Calculated properties

## clean Cu(110), surface Cu atom (bonded to 11 Cu, and to Mo of the adsorbate; 1.1 Å below the adsorbate-free surface's top heavy atom) beside the adsorbed product of the step MoCl5 → MoCl4* + Cl*, adsorption density 0.93 nm⁻²
PBEsol ΔSCF on r2SCAN+rVV10 geometries results
remark: its lab check passed, but had no case like this; the product may have lower forms
Cu 2p3/2 binding energy (referenced to the Fermi level, calibrated to one measured line): 932.69 eV
Cu 2p3/2 relative binding energy (substrate line set to zero): -0.12 eV